1. Zn3Si2GeCl18, sheet: HSE06@PBE ionization potential (IP) 8.6 eV
2. ordered Hg$_{0.5}$Zn$_{0.5}$Se (R3m, #160), (11$\bar{2}$0) face, 4.1 Å film: LDA ionization potential (IP) 5.6 eV